Crystal & System & Method & Remark & Result \\
\hline
bare Cu(111) & HfCl4 adsorbed on a full inhibitor layer of p-toluidine (bound by toluidine → C7H8N* + ½ H2; 4.0 per nm²), less one molecule per cell,, 1.48 nm² cell & transition-state theory on r²SCAN+rVV10 & not checked against measurements; it binds more strongly between the inhibitors; with estimated vibrations & Arrhenius parameter Ea of molecular desorption at 250 °C 0.44 eV; log10 of the frequency factor for molecular desorption in s⁻¹ at 250 °C 16.5; log10 of the rate coefficient for molecular desorption in s⁻¹ at 150 °C 11.2; log10 of the rate coefficient for molecular desorption in s⁻¹ at 250 °C 12.3; log10 of the rate coefficient for molecular desorption in s⁻¹ at 350 °C 12.9 \\
hydroxylated monoclinic HfO2(-111), with 2.3 terminal OH and 2.3 bridging OH per nm² & reaction MoO2Cl2 → MoO2Cl* + Cl* at a full inhibitor layer of (dimethylamino)trimethylsilane (bound by SiMe3(NMe2) + H* → SiC3H9* + C2H7N; 3.1 per nm²), 1.31 nm² cell, gas at 10 Pa & transition-state theory on r²SCAN+rVV10 & not checked against measurements; from a constrained structure, not a true saddle; the top may be a constrained point on the way into the layer; the top of the way in, as none of the reaction's own was located; with estimated vibrations & Arrhenius Ea of the reaction from the adsorbed state at 400 °C 0.60 eV; log₁₀ of the Arrhenius prefactor for the surface reaction starting from the adsorbed state, in s⁻¹, at 400 °C 11.1; log10 k_fwd (k_fwd in s⁻¹, adsorbed reactant) at 400 °C 6.6; base-10 logarithm of the per-site forward rate in s⁻¹ at 400 °C, assuming no reverse reaction -3.8 \\
amorphous WO3 with 4.1 OH per nm² (a model of tungsten's native oxide) & H2O adsorbed on a full inhibitor layer of 3-hexyne (bound by hexyne + H* → C6H11*; 2.7 per nm²), 1.46 nm² cell & HSE06-D3(BJ)//r²SCAN+rVV10 & r2SCAN+rVV10 missed its lab check on layers' densities and losses; one patch of a glass that a learned potential made & adsorption energy for molecular (undissociated) adsorption, negative if favourable -0.32 eV \\
a-Al2O3 with a surface OH coverage of 7.2 per nm² & MoO2Cl2 adsorbed on a full inhibitor layer of pinacolborane (bound by HBpin + H* → BC6H12O2* + H2; 2.7 per nm²), less one molecule per cell,, 10 Pa gas pressure, 1.11 nm² cell & transition-state theory on ωB97M-V//r²SCAN+rVV10 & not checked against measurements; one patch of a glass that a learned potential made; the slab has a lower form; with estimated vibrations & log10(equilibrium coverage) of the molecularly adsorbed species at 400 °C, as a fraction of sites and with reactions neglected -2.5 \\